Calculated properties

According to r²SCAN, MnGaSn [I4/mmm, no. 139] has a rms displacement along one axis at 298 K (Mn) of 0.092 Å, a rms displacement along one axis at 298 K (Ga) of 0.097 Å and a rms displacement along one axis at 298 K (Sn) of 0.091 Å.

According to r²SCAN, D0a NbPt3 has a rms displacement along one axis at 298 K (Nb) of 0.060 Å and a rms displacement along one axis at 298 K (Pt) of 0.063 Å.

According to r²SCAN, Yb2Sn [P63/mmc, no. 194] has a rms displacement along one axis at 298 K (Yb) of 0.119 Å and a rms displacement along one axis at 298 K (Sn) of 0.100 Å.

According to r²SCAN, lanthanum oxysulfide [P63/mmc, no. 194] has a rms displacement along one axis at 298 K (La) of 0.070 Å, a rms displacement along one axis at 298 K (O) of 0.086 Å and a rms displacement along one axis at 298 K (S) of 0.085 Å.

According to r²SCAN+rVV10, Ba6TeSe3S2 [C2/m, no. 12] has a rms displacement along one axis at 298 K (Ba) of 0.105 Å, a rms displacement along one axis at 298 K (Te) of 0.102 Å, a rms displacement along one axis at 298 K (Se) of 0.107 Å and a rms displacement along one axis at 298 K (S) of 0.111 Å.

According to r²SCAN, SrCr2P2 [I4/mmm, no. 139] has a rms displacement along one axis at 298 K (Sr) of 0.097 Å, a rms displacement along one axis at 298 K (Cr) of 0.084 Å and a rms displacement along one axis at 298 K (P) of 0.088 Å.

At the r²SCAN level, huntite-type dysprosium aluminum borate shows a rms displacement along one axis at 298 K (Dy) of 0.071 Å, a rms displacement along one axis at 298 K (Al) of 0.059 Å, a rms displacement along one axis at 298 K (B) of 0.063 Å and a rms displacement along one axis at 298 K (O) of 0.072 Å.

At the r²SCAN level, monoclinic zinc metasilicate pyroxene shows a rms displacement along one axis at 298 K (Zn) of 0.090 Å, a rms displacement along one axis at 298 K (Si) of 0.069 Å and a rms displacement along one axis at 298 K (O) of 0.089 Å.

At the r²SCAN level, YPtGa [Pnma, no. 62] shows a rms displacement along one axis at 298 K (Y) of 0.086 Å, a rms displacement along one axis at 298 K (Pt) of 0.085 Å and a rms displacement along one axis at 298 K (Ga) of 0.090 Å.

According to r²SCAN, CuMgCr4Se8 [F-43m] has a rms displacement along one axis at 298 K (Cu) of 0.108 Å, a rms displacement along one axis at 298 K (Mg) of 0.105 Å, a rms displacement along one axis at 298 K (Cr) of 0.091 Å and a rms displacement along one axis at 298 K (Se) of 0.092 Å.

According to r²SCAN+rVV10, cesium hexachlorogermanate [Fm-3m, no. 225] has a rms displacement along one axis at 298 K (Cs) of 0.152 Å, a rms displacement along one axis at 298 K (Ge) of 0.132 Å and a rms displacement along one axis at 298 K (Cl) of 0.150 Å.

At the r²SCAN level, Al4SnO7 [Pmn21, no. 31] shows a rms displacement along one axis at 298 K (Al) of 0.076 Å, a rms displacement along one axis at 298 K (Sn) of 0.089 Å and a rms displacement along one axis at 298 K (O) of 0.095 Å.

At the r²SCAN+rVV10 level, C14H12Co3N2O12 [P-1, no. 2] shows a rms displacement along one axis at 298 K (N) of 0.105 Å, a rms displacement along one axis at 298 K (H) of 0.172 Å, a rms displacement along one axis at 298 K (Co) of 0.092 Å, a rms displacement along one axis at 298 K (C) of 0.101 Å and a rms displacement along one axis at 298 K (O) of 0.115 Å.

According to r²SCAN, EuHgSn [P63mc, no. 186] has a rms displacement along one axis at 298 K (Eu) of 0.111 Å, a rms displacement along one axis at 298 K (Hg) of 0.125 Å and a rms displacement along one axis at 298 K (Sn) of 0.101 Å.

According to r²SCAN, lithium nitridoferrate(II) [P-1, no. 2] has a rms displacement along one axis at 298 K (Li) of 0.129 Å, a rms displacement along one axis at 298 K (Fe) of 0.094 Å and a rms displacement along one axis at 298 K (N) of 0.102 Å.

At the r²SCAN+U+rVV10 level, Fe2(C2O4)(HPO4)2·2H2O [P-1, no. 2] shows a rms displacement along one axis at 298 K (Fe) of 0.089 Å, a rms displacement along one axis at 298 K (H) of 0.167 Å, a rms displacement along one axis at 298 K (C) of 0.095 Å, a rms displacement along one axis at 298 K (P) of 0.089 Å and a rms displacement along one axis at 298 K (O) of 0.115 Å.

According to r²SCAN, Ba4Mg(CN2)4F2 [P21/c, no. 14] has a rms displacement along one axis at 298 K (Ba) of 0.098 Å, a rms displacement along one axis at 298 K (Mg) of 0.095 Å, a rms displacement along one axis at 298 K (C) of 0.096 Å, a rms displacement along one axis at 298 K (N) of 0.121 Å and a rms displacement along one axis at 298 K (F) of 0.113 Å.

According to r²SCAN, pyrochlore samarium stannate has a rms displacement along one axis at 298 K (Sm) of 0.072 Å, a rms displacement along one axis at 298 K (Sn) of 0.052 Å and a rms displacement along one axis at 298 K (O) of 0.074 Å.

At the r²SCAN level, gallium antimonate [Cmmm, no. 65] shows a rms displacement along one axis at 298 K (Ga) of 0.060 Å, a rms displacement along one axis at 298 K (Sb) of 0.050 Å and a rms displacement along one axis at 298 K (O) of 0.069 Å.

At the r²SCAN level, KSmHP3O10 [P-1, no. 2] shows a rms displacement along one axis at 298 K (K) of 0.170 Å, a rms displacement along one axis at 298 K (Sm) of 0.080 Å, a rms displacement along one axis at 298 K (H) of 0.163 Å, a rms displacement along one axis at 298 K (P) of 0.085 Å and a rms displacement along one axis at 298 K (O) of 0.110 Å.

According to r²SCAN, cubic barium fluoride [Fm-3m, no. 225] has a rms displacement along one axis at 298 K (Ba) of 0.091 Å and a rms displacement along one axis at 298 K (F) of 0.114 Å.

According to r²SCAN, lead antimonate [Ima2, no. 46] has a rms displacement along one axis at 298 K (Pb) of 0.101 Å, a rms displacement along one axis at 298 K (Sb) of 0.059 Å and a rms displacement along one axis at 298 K (O) of 0.091 Å.

At the r²SCAN level, Ca2SnO2S2 [C2/m] shows a rms displacement along one axis at 298 K (Ca) of 0.104 Å, a rms displacement along one axis at 298 K (Sn) of 0.089 Å, a rms displacement along one axis at 298 K (O) of 0.097 Å and a rms displacement along one axis at 298 K (S) of 0.108 Å.

According to r²SCAN+U, FeOF [Pnma] has a rms displacement along one axis at 298 K (Fe) of 0.076 Å, a rms displacement along one axis at 298 K (O) of 0.088 Å and a rms displacement along one axis at 298 K (F) of 0.092 Å.